Calculated properties

r2SCAN with half a core hole predicts that an O atom (neighbours Ga at 1.91 Å (which has 4 O), Ga at 1.95 Å (5 O), Zn at 2.20 Å (5 O), In at 2.33 Å (6 O)) in amorphous multicomponent oxide with In, Ga and Zn cations in a mole ratio of 1:3:2 (no defects, quench #1, broadening = 1 eV, energy calibrated to expt. ZnO peak) (remark: not checked against measurements; a learned potential made the glass) has a peak cross-section of the O K-edge absorption (1st of 4 peaks) of 1.02 Mb, a peak cross-section of the O K-edge absorption (2nd of 4 peaks) of 1.43 Mb, a peak cross-section of the O K-edge absorption (3rd of 4 peaks) of 0.81 Mb and a peak cross-section of the O K-edge absorption (4th of 4 peaks) of 0.38 Mb.